Crystal & Symmetry & System & Method & Remark & Result \\
\hline
Ge & - & substitutional platinum, at the measured lattice, charge -1, spin 1/2, about Cs symmetry, nucleus: Ge with 4 Ge at 2.44 to 2.46 Å, 3.87 Å from the atom with the most spin, mean of 2 alike & DD-PBE0 on HSE06 geometries & sensitive to the k-mesh; rough, as it's sensitive to the k-mesh; the isotropic part lacks core polarization & a_iso(⁷³Ge) -12.1 MHz; ⁷³Ge anisotropic hf coupling A_aniso (A∥ = A_iso + 2A_aniso) -1.02 MHz \\
amorphous InGaO_x (In/Ga = 1/2) & - & Ga atom (bonded to 4 O; 3.80 Å from the defect) at interstitial H (charge +1; as a hydroxyl; nearest metals Ga at 2.5 Å, Ga at 2.7 Å, Ga at 2.7 Å, In at 2.7 Å and Ga at 3.3 Å) & HSE06 on r²SCAN geometries & such values missed their lab check; a learned potential made the glass & quadrupole interaction constant C_Q of the ⁷¹Ga nucleus 10.7 MHz \\
a-Si2N2O with coverages of 1.7 nm⁻² for NH2, 3.4 nm⁻² for OH and 3.4 nm⁻² for NH & - & etch step (*NH)2(*O)SiF + HCl(g) → (*NH)2SiClF + *OH (HCl breaking the Si-O back bond), 1.18 nm² cell, at the silicon atom that initially has bonds of 1.59 Å to fluorine, 1.64 Å to oxygen and 1.69 and 1.71 Å to nitrogen and loses the 1.64 Å bond & r²SCAN+rVV10 & its edge-sharing tetrahedra may be unusually reactive; one patch of a glass that a learned potential made; one site of one small amorphous model; the surface is metastable, as it has a lower form & change Δp in the outward component of the cell's electric dipole moment from the starting surface to the final state with products adsorbed -0.28 e Å \\
bond cleavage in adsorbed SiClI yielding SiCl* + I* on the Mo/Si termination of tetragonal MoSi2(110) & - & - & r²SCAN+rVV10//rev-vdW-DF2 & the same calculation in rev-vdW-DF2 missed its lab check; no saddle, as the path falls straight to the products & barrier along the proposed path, relative to the adsorbed reactant 0.13 eV \\
hydroxylated low-cristobalite SiO2(101) with 4.9 non-geminal silanols per nm² & - & etch step (*CH2)(*O)2SiF + HF(g) + NH3(g) → (*O)2SiF2 + *CH3 + NH3(g) (HF breaking the Si-C back bond, with NH3 as the proton's relay; CH2 in place of one of the site's O neighbours), cell area 1.63 nm² & transition-state theory on r²SCAN+rVV10 & this method missed its lab check on barriers & log10 k (k in s⁻¹) at 25 °C, starting from the adsorbed state -24.3; log10 k (k in s⁻¹) at 250 °C, starting from the adsorbed state -8.7; log10 k (k in s⁻¹) at 600 °C, starting from the adsorbed state -0.3 \\
GB diffusion of Mn in the Σ5 (310)[001] symmetric tilt GB of fcc Ir & - & - & RPBE & the same calculation in r2SCAN missed its lab check; may depend on the cell's width & E_m^[001] (Mn interstitial/interstitialcy) 1.07 eV \\
Sn(OH)3-OSn(OH)3 cluster model of SnO2 at the first transition state of tin–oxygen bond scission by HF2⁻ in water & - & 6 further explicit waters, etchant at 1 mol/L, a path on which the metal first binds the new group; at this point: Sn-F forms and H transfer & ωB97M-V/SMD//B3LYP-D4 & - & Wiberg bond index of the Sn–O bond to the leaving group 0.39; intrinsic atomic orbital (IAO) charge on the Sn center 1.97 e; charge of the departing O atom in the intrinsic atomic orbital basis -0.84 e; WBI of the forming Sn–F bond 0.03 \\
hydroxylated wurtzite ZnO(10-10) with 3.0 terminal OH, 3.0 bridging OH and 3.0 H2O per nm² & - & reaction O-H* + Si2Cl6 → O-Si(SiCl3)Cl2* + HCl (first ligand exchange; SiCl3 = trichlorosilyl), surface supercell of 1.34 nm² & transition-state theory on r²SCAN+rVV10 & this method missed its lab check on barriers; a barrierless path may exist; a lower path may exist & log₁₀ of the rate of crossing the barrier from the gas, per free site, in s⁻¹, at p = 1 Torr and T = 200 °C 2.9; log₁₀ of the rate of crossing the barrier from the gas, per free site, in s⁻¹, at p = 1 Torr and T = 300 °C 2.4; log₁₀ of the rate of crossing the barrier from the gas, per free site, in s⁻¹, at p = 1 Torr and T = 400 °C 2.1 \\
ZB Zn0.67Mg0.33O:Li (Li on 4.17% of cation sites, compensating V_O on 2.08% of O sites) & - & σ = 0, single SQS configuration, Zn30Mg16Li2O47 & DFT-LDA & not checked against measurements & lattice parameter a 4.501 angstrom \\
MgZnO2 & Pmc21 & Pt on Mg's site, an ordered alloy & r2SCAN meta-GGA & - & nearest-neighbour Pt–O distance, charge state -2 2.06 angstrom; platinum displacement from the lattice site in the -2 charge state 0.93 angstrom \\
GaN(0001) with three F for every four top Ga atoms, after adsorption of 1.9 HF per nm² & - & cell area 1.05 nm² & r²SCAN+rVV10 & a rebuilt layer, which a real surface needn't reach; from a provisional projection; the polar slab has an unscreened field & bond-averaged F-Ga ICOHP for added F atoms with Ga coordination number 1 -5.97 eV; ICOBI_avg (F–Ga) for added F with 1 F–Ga bonds 0.54 \\
orthorhombic IrSi & Pnma & interstitial cobalt (Co_i) diffusion, lattice parameters b < a < c & optB86b-vdW on r²SCAN geometries & not checked against measurements & energy barrier for migration parallel to [010] 2.37 eV; migration barrier within the (100) plane 2.81 eV; 3D migration barrier 2.81 eV; formation energy of the highest transition state for Co migration, referenced to bulk Co 3.09 eV \\
cubic ordered Mg0.75Cd0.25Te & P-43m & interstitial carbon atom, ordered alloy & r²SCAN+rVV10 with HSE06 band edges & a lower state may be missing; spin-orbit coupling matters here, and is left out; the host's gap may be too narrow & (1+/0) charge transition level above the VBM 0.79 eV; (1+/0) charge transition level below the CBM 1.96 eV; (0/1-) charge transition level above the VBM 1.98 eV; (0/1-) charge transition level below the CBM 0.77 eV \\
bare tetragonal SrTiO3(001), SrO-ended & - & ordered monolayer of the phosphonic acid C12H27O3P (R-PO(OH)2 → RPO3H* + H*, R = dodecyl, H* on a surface anion), grafting density 3.3 molecules/nm², 1 per simulation cell & optB88-vdW on rev-vdW-DF2 geometries & not checked against measurements; protons moved, so the layer isn't quite the equation's product; includes a rearrangement of the surface & SAM formation energy per molecule vs the unfunctionalized surface and gas-phase precursor (negative if exothermic) -4.64 eV \\
t-ZrO2 (P42/nmc) with 12.5% Al on cation sites, compensating O vacancies on 3.12% of O sites, and the dopants clustered on neighbouring sites & - & Zr28Al4O62 supercell, zero stress & HSE06 on r²SCAN+rVV10 geometries & not checked against measurements & E_HOMO − E_HOMO(polar Pca2_1 phase), anion-aligned -0.06 eV; CBM relative to the polar Pca21 phase's CBM, anion-aligned 0.16 eV \\
reaction Mo((CH3)3CN)2(N(CH3)2)2(g) + N2H4(g) → MoN(s) + 2 CH3C(CH2)CH3(g) + 4 HCN(g) + 7 H2(g) + 1/2 N2(g) & - & - & rev-vdW-DF2 & this method missed its lab check, putting depositions too far uphill & electronic energy of reaction 7.56 eV; free energy of reaction, ΔG_r, at 200 °C and a partial pressure of 1 bar for each gas -2.00 eV; free energy of reaction, ΔG_r, at 300 °C and a partial pressure of 1 bar for each gas -3.59 eV; free energy of reaction, ΔG_r, at 400 °C and a partial pressure of 1 bar for each gas -5.19 eV \\